DFT results

| Formula | Space group | System | Functional | Result | experimental value |
|---|---|---|---|---|---|
| Sr2MnO3F | P4/nmm | - | r2SCAN meta-GGA | formation energy -3.01 eV per atom | - |
| EuTl₃ | P6₃/mmc | - | r2SCAN meta-GGA | density 10.20 g/cm³; energy above competing phases 94 meV/atom; cohesive energy 2.36 eV/atom; states at Fermi level 0.53 per eV per atom | - |
| half-Heusler ScPdSb | F4̄3m | - | r2SCAN meta-GGA | bulk modulus 109 GPa | - |
| LaZn₂Ga₂ | I4/mmm | compare: mixture | RPBE | band gap in RPBE 0.00 eV | - |
| LuPdTl | P6̄2m | - | r2SCAN meta-GGA | ratio of the density of states at the Fermi level to its mean on the fuller side 1.41; mean density of states on the fuller side 0.49 per eV per atom | - |
| manganese(II) iodide (MnI₂) | P6₃mc | - | r²SCAN+U | density 4.73 g/cm³ | MnI2 (CdI2 type, P-3m1): density 5.01 g/cm³ (from X-ray lattice parameters, X-ray diffraction) |
| Ti₂Nb₃Ni₄Ir₁₁ | P4/mmm | - | r2SCAN meta-GGA | formation energy -0.62 eV per atom | - |
| Li₂AlB | F4̄3m | - | r2SCAN meta-GGA | magnetic moment 0.00 μB per atom | - |